According to binary-encounter-Bethe (BEB) theory on Hartree-Fock orbitals with an ωB97M-V threshold, gaseous InMe(NHtBu) (name: (tert-butylamido)(methyl)indium) (remark: not checked against measurements) has a Maxwellian-averaged ionization rate coefficient at an electron temperature of 2 eV of 9.1e-16 m³/s, a Maxwellian-averaged ionization rate coefficient at an electron temperature of 3 eV of 5.3e-15 m³/s, a Maxwellian-averaged ionization rate coefficient at an electron temperature of 5 eV of 2.9e-14 m³/s and a Maxwellian-averaged ionization rate coefficient at an electron temperature of 10 eV of 1.4e-13 m³/s.
At the binary-encounter-Bethe (BEB) theory on Hartree-Fock orbitals with an ωB97M-V threshold level, gaseous InMe2Ph (name: dimethyl(phenyl)indium) (remark: not checked against measurements) shows a Maxwellian-averaged ionization rate coefficient at an electron temperature of 2 eV of 8.4e-16 m³/s, a Maxwellian-averaged ionization rate coefficient at an electron temperature of 3 eV of 5.8e-15 m³/s, a Maxwellian-averaged ionization rate coefficient at an electron temperature of 5 eV of 3.4e-14 m³/s and a Maxwellian-averaged ionization rate coefficient at an electron temperature of 10 eV of 1.6e-13 m³/s.
According to binary-encounter-Bethe (BEB) theory on Hartree-Fock orbitals with an ωB97M-V threshold, gaseous RuCl2(CO) (name: carbonyldichlororuthenium) (remark: not checked against measurements; Hartree-Fock's electronic state may differ from DFT's) has a Maxwellian-averaged ionization rate coefficient at an electron temperature of 2 eV of 2.2e-16 m³/s, a Maxwellian-averaged ionization rate coefficient at an electron temperature of 3 eV of 2.1e-15 m³/s, a Maxwellian-averaged ionization rate coefficient at an electron temperature of 5 eV of 1.5e-14 m³/s and a Maxwellian-averaged ionization rate coefficient at an electron temperature of 10 eV of 8.4e-14 m³/s.
According to binary-encounter-Bethe (BEB) theory on Hartree-Fock orbitals with an ωB97M-V threshold, gaseous MnI3 (name: manganese triiodide) (remark: not checked against measurements; its ionization threshold is unsure; Hartree-Fock's electronic state may differ from DFT's; spin-contaminated) has a Maxwellian-averaged ionization rate coefficient at an electron temperature of 2 eV of 8.7e-16 m³/s, a Maxwellian-averaged ionization rate coefficient at an electron temperature of 3 eV of 6.5e-15 m³/s, a Maxwellian-averaged ionization rate coefficient at an electron temperature of 5 eV of 3.7e-14 m³/s and a Maxwellian-averaged ionization rate coefficient at an electron temperature of 10 eV of 1.6e-13 m³/s.
According to binary-encounter-Bethe (BEB) theory on Hartree-Fock orbitals with an ωB97M-V threshold, gaseous SiMe3(CH2tBu) (name: trimethyl(neopentyl)silane) (remark: not checked against measurements) has a Maxwellian-averaged ionization rate coefficient at an electron temperature of 2 eV of 3.8e-16 m³/s, a Maxwellian-averaged ionization rate coefficient at an electron temperature of 3 eV of 3.7e-15 m³/s, a Maxwellian-averaged ionization rate coefficient at an electron temperature of 5 eV of 2.8e-14 m³/s and a Maxwellian-averaged ionization rate coefficient at an electron temperature of 10 eV of 1.6e-13 m³/s.
At the binary-encounter-Bethe (BEB) theory on Hartree-Fock orbitals with an ωB97M-V threshold level, gaseous Si(OMe)2 (name: dimethoxosilicon) (remark: not checked against measurements) shows a Maxwellian-averaged ionization rate coefficient at an electron temperature of 2 eV of 2.9e-16 m³/s, a Maxwellian-averaged ionization rate coefficient at an electron temperature of 3 eV of 2.2e-15 m³/s, a Maxwellian-averaged ionization rate coefficient at an electron temperature of 5 eV of 1.4e-14 m³/s and a Maxwellian-averaged ionization rate coefficient at an electron temperature of 10 eV of 7.3e-14 m³/s.
At the binary-encounter-Bethe (BEB) theory on Hartree-Fock orbitals with an ωB97M-V threshold level, gaseous B(NHMe)3 (name: tris(methylamino)borane) (remark: not checked against measurements) shows a Maxwellian-averaged ionization rate coefficient at an electron temperature of 2 eV of 7.1e-16 m³/s, a Maxwellian-averaged ionization rate coefficient at an electron temperature of 3 eV of 4.4e-15 m³/s, a Maxwellian-averaged ionization rate coefficient at an electron temperature of 5 eV of 2.5e-14 m³/s and a Maxwellian-averaged ionization rate coefficient at an electron temperature of 10 eV of 1.2e-13 m³/s.
According to binary-encounter-Bethe (BEB) theory on Hartree-Fock orbitals with an ωB97M-V threshold, gaseous GeH3(CF3) (name: (trifluoromethyl)germane) (remark: not checked against measurements) has a Maxwellian-averaged ionization rate coefficient at an electron temperature of 2 eV of 5.9e-17 m³/s, a Maxwellian-averaged ionization rate coefficient at an electron temperature of 3 eV of 7e-16 m³/s, a Maxwellian-averaged ionization rate coefficient at an electron temperature of 5 eV of 6.2e-15 m³/s and a Maxwellian-averaged ionization rate coefficient at an electron temperature of 10 eV of 4.2e-14 m³/s.